Calculated properties

Sr + Os system (two neutral atoms in free space), zero of energy at infinitely separated atoms, lowest electronic state obtained
functional: scalar-relativistic MP2
remark: not checked against measurements
interaction potential at an internuclear distance of 0.6 Å: 1769.5 eV
interaction potential at an internuclear distance of 0.7 Å: 1012.6 eV
interaction potential at an internuclear distance of 0.8 Å: 606.5 eV
interaction potential at an internuclear distance of 0.9 Å: 368.0 eV
interaction potential at an internuclear distance of 1 Å: 224.7 eV

pristine am-InGaZnO4 surface, C atom (bonded to 2 F, and to O and Ga of the surface) of intact adsorbed CF2, areal coverage of 0.86 per square nanometer
functional: HSE06 ΔSCF on r2SCAN+rVV10 geometries
remark: not checked against measurements; one small patch, and a learned potential made the glass; at best metastable, as a reacted form is lower; a bond of the surface opens
C 1s CLS relative to C coordinated to 2 F in an isolated CF2 molecule: -3.41 eV

chlorine-passivated Si(100)-2×1 surface with a single Cl on every dimer atom, C atom (in C3H6O2; bonded to 3 H and C) of reacted EtCOOH (inserted into a surface Si-Si bond), areal coverage of 0.85 per square nanometer
functional: PBEsol ΔSCF on r2SCAN+rVV10 geometries
remark: other products may be lower
C 1s core ionization energy (relative to the vacuum level of the surface with no adsorbate, calibrated using one experimental peak): 290.20 eV

Ge(100)-(2×1), with one H on each dimer atom, reaction Ge-H* + MoO2Cl2 → Ge-Cl* + MoHO2Cl (ligand's swap with surface hydrogen), 1.28 nm² cell
functional: transition-state theory on r2SCAN+rVV10
remark: not checked against measurements; the products lie above the transition state
decadic logarithm of the rate per available site in 1/s, from the gas phase over the barrier, at 1 Torr and 100 °C: -5.6
decadic logarithm of the rate per available site in 1/s, from the gas phase over the barrier, at 1 Torr and 200 °C: -4.3
decadic logarithm of the rate per available site in 1/s, from the gas phase over the barrier, at 1 Torr and 300 °C: -3.4
decadic logarithm of the rate per available site in 1/s, from the gas phase over the barrier, at 1 Torr and 400 °C: -2.7
log₁₀ of the first-order rate constant for reaction from the adsorbed state, in s⁻¹, at 100 °C: 0.5
log₁₀ of the first-order rate constant for reaction from the adsorbed state, in s⁻¹, at 200 °C: 3.0

a-SiO2 with an OH site density of 4.1 sites/nm², HfCl4 adsorbed on a full inhibitor layer of butyl(dimethylamino)dimethylsilane (bound by SiMe2(nBu)(NMe2) + H* → SiC6H15* + C2H7N; 2.1 per nm²), less one molecule per cell,, A = 1.45 nm² per cell
functional: transition-state theory on optB88-vdW//r2SCAN+rVV10
remark: not checked against measurements; one patch of a glass that a learned potential made; the slab has a lower form; with estimated vibrations
activation energy for molecular desorption from the Arrhenius equation at 250 °C: 1.04 eV
log10 of the molecular desorption rate constant in s⁻¹ at 150 °C: 5.3
log10 of the molecular desorption rate constant in s⁻¹ at 250 °C: 7.7
log10 of the molecular desorption rate constant in s⁻¹ at 350 °C: 9.3

adsorbed HCO on Mo(110) with preadsorbed Br at 5.3 atoms/nm², in-plane cell area 1.12 nm²
functional: rev-vdW-DF2
remark: the layer rearranges into a higher form than its reference, and a lower one may exist
q_Bader(ads): -1.19 e
work-function difference between the surface with and without the adsorbate: -0.06 eV
top harmonic vibrational frequency of the adsorbed species: 2942 cm^-1

gaseous SiF2I, name: difluoroiodosilyl radical
functional: ωB97M-V//ωB97X-D3(BJ)
remark: not checked against measurements
ionisation energy (vertical): 9.16 eV
EA_v: 2.03 eV
EA_ad: 3.01 eV
anion vertical detachment energy: 3.55 eV

peroxide defect (q = +2) formed by hole self-trapping in amorphous In-Ga oxide with In:Ga = 2:1, on atoms no more than a few Å from an O site at the VB top that originally had one Ga–O bond of 1.82 Å and In–O bonds of 2.11 and 2.25 Å
functional: HSE06 (relaxed in HSE06)
remark: a learned potential made the glass; not checked against measurements, and a related check on crystals missed; one site in one model
correlation energy U including structural relaxation: -0.59 eV

Ni-doped Pd(100) (one substitutional dopant, site 1.9 Å below the surface)
functional: rev-vdW-DF2
remark: this method missed its lab check on pure metals
formation energy of substitutional Ni with respect to elemental solid Pd and ferromagnetic bulk Ni: 0.20 eV

the reaction Hf(N(CH3)2)2N* → Hf(N(CH3)2)N* + N(CH3)2* on Hf/N-terminated HfN(100)
functional: harmonic transition-state theory on optB88-vdW//rev-vdW-DF2
remark: the same calculation in rev-vdW-DF2 missed its lab check on barriers; the program warned about an electronic state; the saddle has no imaginary mode on a rigid slab
lg(k_rev/s⁻¹) at 300 °C, site-normalised, unit coverages: 7.9

F⁻ formation from gaseous TeOF4 by electron-induced ion-pair dissociation, leaving TeOF3⁺
functional: r2SCAN-D4//ωB97X-D3(BJ)
remark: not checked against measurements; a ground state's spin is unsure
thermodynamic threshold (T = 0 K): 11.00 eV

aqueous-phase hydrolysis of the Ge-O linkage by H3O⁺ in the GeCl2(OH)-OGeH3 cluster representing GeO2, microsolvated by 3 extra waters, 1 mol/L etchant, associative route
functional: ωB97M-V/C-PCM//B3LYP-D4
remark: this method missed its lab check; in ωB97M-V/SMD it lies below a neighboring minimum, so is no barrier from that side
ΔG(separated reactants → TS2) at 25 °C (H transfer): 54.9 kJ mol⁻¹
Gibbs free energy change at 25 °C from the isolated reactants to the third transition state (transfer of hydrogen): 50.6 kJ mol⁻¹